Simulation summary

Be12SiB6 (Cm, no. 8) was studied in r2SCAN, for the best-conducting or the mean polarisation, where its energy of the lowest plasmon for the best-conducting or the mean polarisation equals 2.20 eV. MnHg2In4Sn2 (C2/m) was studied in r2SCAN, for the best-conducting or the mean polarisation, where its energy of the lowest plasmon for the best-conducting or the mean polarisation equals 11.52 eV. Na2Ba2O (P63/mmc, no. 194) was studied in r2SCAN, for the best-conducting or the mean polarisation, where its energy of the lowest plasmon for the best-conducting or the mean polarisation equals 3.95 eV. Within PBEsol, for the best-conducting or the mean polarisation, MgAl2Zr7N11 (Cm) (wavelength: 555, thickness: 200) (remark: above a zero of ε1 at 1.59 eV that is too damped to count) is found to have an energy of the lowest plasmon for the best-conducting or the mean polarisation of 15.60 eV. Within r2SCAN, for the best-conducting or the mean polarisation, MgTaN2 (P63/mmc, no. 194) is found to have an energy of the lowest plasmon for the best-conducting or the mean polarisation of 1.01 eV. LiSc3S4 (R-3m) was studied in r2SCAN+rVV10, for the best-conducting or the mean polarisation, where its energy of the lowest plasmon for the best-conducting or the mean polarisation equals 1.90 eV. Within r2SCAN, for the best-conducting or the mean polarisation, Na8CaPd (Cmcm, no. 63) is found to have an energy of the lowest plasmon for the best-conducting or the mean polarisation of 6.54 eV. Li4ScZn12Al12 (I-43m) was studied in r2SCAN, for the best-conducting or the mean polarisation (remark: above a zero of ε1 at 0.87 eV that is too damped to count), where its energy of the lowest plasmon for the best-conducting or the mean polarisation equals 13.94 eV. Al28Si6P21 (P-4m2) (wavelength: 555, thickness: 200) was studied in r2SCAN, for the best-conducting or the mean polarisation (remark: above a zero of ε1 at 0.77 eV that is too damped to count), where its energy of the lowest plasmon for the best-conducting or the mean polarisation equals 17.13 eV. U2Mn2C3 (C2/m, no. 12) was studied in r2SCAN, for the best-conducting or the mean polarisation (remark: above a zero of ε1 at 3.47 eV that is too damped to count), where its energy of the lowest plasmon for the best-conducting or the mean polarisation equals 17.03 eV. Within r2SCAN+rVV10, for the best-conducting or the mean polarisation, SnSb2 (P4/nmm, no. 129) is found to have an energy of the lowest plasmon for the best-conducting or the mean polarisation of 5.01 eV. Within r2SCAN, for the best-conducting or the mean polarisation, Sn2NbSe2 (P63/mmc) (remark: above a zero of ε1 at 3.83 eV that is too damped to count) is found to have an energy of the lowest plasmon for the best-conducting or the mean polarisation of 18.18 eV. Within r2SCAN, for the best-conducting or the mean polarisation, SrB5C (P4mm) is found to have an energy of the lowest plasmon for the best-conducting or the mean polarisation of 2.20 eV. K4Ba3Bi7O21 (R-3m) was studied in r2SCAN+rVV10, for the best-conducting or the mean polarisation, where its energy of the lowest plasmon for the best-conducting or the mean polarisation equals 1.62 eV. Mg4AuGaSi (P4/mmm, no. 123) was studied in r2SCAN, for the best-conducting or the mean polarisation (remark: above a zero of ε1 at 1.76 eV that is too damped to count), where its energy of the lowest plasmon for the best-conducting or the mean polarisation equals 13.02 eV. Within r2SCAN, for the best-conducting or the mean polarisation, Ba3GaBi3PF2 (Pma2) is found to have an energy of the lowest plasmon for the best-conducting or the mean polarisation of 2.17 eV.